| crystal | space group | method | enthalpy of formation [eV per atom] |
|---|---|---|---|
| Sc₂Pb₃O₆ | I4/mmm | MACE-MPA-0 (machine-learned potential) | -2.19 |